Computed values

## WAg2Ni2 (space group C2/m), under biaxial strain of -3% in the (001) plane, other dimensions fixed
DFT (PBEsol) results
density of states within about 0.2 eV of the Fermi level: 0.321 states/eV per atom
energy relative to the unstrained cell: 39.21 meV/atom
mean in-plane stress, positive in tension: -16.21 GPa

## ordered In2Se0.5S0.5 (space group Amm2), +1.5% biaxial strain parallel to (001)
r²SCAN+SOC results
density of states within about 0.2 eV of the Fermi level: 0.208 states/eV per atom

## TaNb5N6 (space group R3)
DFT (PBEsol) results
volume: 13 Å³/atom

## K2TaNbO6 (space group Cm), uniaxial ε_[001] = +2%, ε⊥ = 0
DFT (r2SCAN) results
remark: without LO-TO splitting
top optical phonon: 834 cm-1

## IrSnTe4 (space group P2/m)
r²SCAN+D3(BJ) results
volume: 27 Å³/atom

## Heusler Co2MnGa (space group Fm-3m)
PBEsol+SOC results
density of states within about 0.2 eV of the Fermi level: 0.559 states/eV per atom
largest spin moment on one atom: 2.661 μB
largest orbital moment on one atom, in size: 0.017 μB
experimental value: ordered moment = 3 μB (L21, for Mn)

## aluminum arsenide (AlAs), under biaxial strain of -3% in the (001) plane, other dimensions fixed
DFT (PBEsol) results
mean distance to the nearest neighbour: 2.411 Å
shortest distance from As to its first shell of neighbours: 2.411 Å
longest distance from As to its first shell of neighbours: 2.411 Å

## Hf3FeIr2 (space group P4/mmm)
MS0 results
density of states within about 0.2 eV of the Fermi level: 0.672 states/eV per atom
spin polarisation near the Fermi level: 28.04 %
largest spin moment on one atom: 1.242 μB